{"compound": "KAuF4 (potassium tetrafluoroaurate)", "space_group": "P4/mmm", "method": "r2SCAN meta-GGA", "crystallographic density D_x [g/cc]": 4.524, "average nearest-neighbor distance ⟨d_NN⟩ [Å]": 2.237, "unit-cell parameter a [Å]": 4.243, "c-axis lattice parameter [Å]": 6.361, "⟨d_NN⟩ (K site, 8-fold coordination) [Å]": 3.231, "measured": "KAuF4 (KBrF4 type, I4/mcm): density = 5.07 g/cm³ (powder, X-ray density)"}
{"compound": "InAl3PSb3", "space_group": "R3m", "method": "v2-sregTM", "electron effective mass [m_e]": 0.11}